DFT results

NaSi2P3 [Cc] by r2SCAN+rVV10 -> formation energy from the elements -0.23 eV atom⁻¹
delafossite CoPdO₂ [R3̄m] by r2SCAN -> formation energy from the elements -1.07 eV atom⁻¹
beta-Al₂TiO₅ by HSE06 -> formation energy from the elements -3.16 eV atom⁻¹; vs experimental value: formation enthalpy -2607.1 kJ/mol (rhomb, 298 K)
Ca₂La₂In₂N [I4/mmm] by HSE06 -> formation energy from the elements -0.61 eV atom⁻¹
Hf₂ZnAl₃ [R3̄m] by r2SCAN -> formation energy from the elements -0.50 eV atom⁻¹
V₃GaC₂ [P6₃/mmc] by r2SCAN -> formation energy from the elements -0.60 eV atom⁻¹
Ca₂YAu₃ [Cmcm] by r2SCAN+rVV10 -> formation energy from the elements -0.84 eV atom⁻¹
LiSrAg2 [P63/mmc] by r2SCAN -> formation energy from the elements -0.23 eV atom⁻¹
PbGa₂Te₂Se₂ [Cccm] by r2SCAN+rVV10 -> formation energy from the elements -0.54 eV atom⁻¹
La₃RhSn [Pnma] by r2SCAN -> formation energy from the elements -0.73 eV atom⁻¹
Ti₃BiTe [P2₁/m] by r2SCAN -> formation energy from the elements -0.46 eV atom⁻¹
CaBi2O4 [C2/m] by r2SCAN+rVV10 -> formation energy from the elements -1.90 eV atom⁻¹
AgScSe2 [P212121] by r2SCANh -> formation energy from the elements -1.32 eV atom⁻¹
orthorhombic CaTiO₃ by HSE06 -> formation energy from the elements -3.27 eV atom⁻¹; vs experimental value: formation enthalpy -397 kcal/mol (perovskite, 298 K)
PrSbTe [P4/nmm] by r2SCAN+rVV10 -> formation energy from the elements -1.40 eV atom⁻¹
BaRh₅As₃ [Cmcm] by r2SCAN -> formation energy from the elements -0.68 eV atom⁻¹